low-cristobalite SiO2(101) carrying 4.9 surface-bound NH2 species per nm², reaction N-H* + RuCp2 → N-Ru(C5H5)* + CpH (RuCp2 = bis(cyclopentadienyl)ruthenium), A = 1.63 nm² per cell by r2SCAN+rVV10 (remark: the slab has a lower form; the surface is metastable, as it has a lower form) → Bader charge on the reacting N atom in the transition state -1.60 e, Bader charge on the reacting H atom in the transition state 0.31 e, Bader charge on the reacting Ru atom in the transition state 0.81 e
clean (0001) surface of ruthenium, reaction [C5H14NSi]* + Ru(acac)3 → acac* + [C5H14NSi]Ru(acac)2* (Ru(acac)3 = tris(acetylacetonato)ruthenium) at a full inhibitor layer of (dimethylamino)trimethylsilane (bound by SiMe3(NMe2) → SiC5H14N* + ½ H2; 1.9 per nm²), A = 1.57 nm² per cell by r2SCAN+rVV10 (remark: not checked against measurements; from a constrained structure, not a true saddle) → ETS − E(separated reactants) 2.85 eV, activation barrier from the adsorbed state 3.76 eV
amorphous HfO2 with 6.7 F per nm², reaction Ru(dmbd)(CO)3 → Ru(dmbd)(CO)2* + CO (Ru(dmbd)(CO)3 = tricarbonyl(2,3-dimethylbutadiene)ruthenium), 1.19 nm² cell, gas at 10 Pa by transition-state theory on optB88-vdW//r2SCAN+rVV10 (remark: r2SCAN+rVV10 missed its lab check on sticking probabilities; one patch of a glass that a learned potential made; the slab has a lower form) → log10 of net reaction events per site per second at 150 °C, disregarding competing reactions -3.0, log10 of net reaction events per site per second at 250 °C, disregarding competing reactions -2.8, log10 of net reaction events per site per second at 350 °C, disregarding competing reactions -2.6, log10 of net reaction events per site per second at 450 °C, disregarding competing reactions -2.4
clean (110) surface of tungsten, reaction Mo(MeCp)(CO)2(NO) → O* + C8H7MoNO2* (Mo(MeCp)(CO)2(NO) = dicarbonyl(methylcyclopentadienyl)(nitrosyl)molybdenum) at a full inhibitor layer of aniline (bound by aniline → C6H6N* + ½ H2; 2.7 per nm²), A = 1.48 nm² per cell by optB88-vdW//r2SCAN+rVV10 (remark: not checked against measurements; a product has no bond to the surface, and might desorb) → reaction energy to the adsorbed products, relative to the separated reactants -2.64 eV
clean (100) surface of TiN, reaction Mo(CO)6 → Mo(CO)5* + CO* at a full inhibitor layer of 2,2,6,6-tetramethyl-3,5-heptanedione (enol) (bound by Hthd → C11H19O2* + ½ H2; 1.7 per nm²), A = 1.78 nm² per cell by optB88-vdW//r2SCAN+rVV10 (remark: not checked against measurements) → reaction energy to the adsorbed products, relative to the separated reactants -0.17 eV
clean (111) surface of copper, reaction [C4H7O2]* + Ru(tmm)(CO)3 → [C4H7O2]Ru(tmm)(CO)2* + CO (Ru(tmm)(CO)3 = tricarbonyl(trimethylenemethane)ruthenium) at a full inhibitor layer of butanoic acid (bound by nPrCOOH → C4H7O2* + ½ H2; 6.1 per nm²), A = 1.48 nm² per cell by optB88-vdW//r2SCAN+rVV10 (remark: not checked against measurements; from a constrained structure, not a true saddle) → ETS − E(separated reactants) 3.73 eV, activation barrier from the adsorbed state 4.26 eV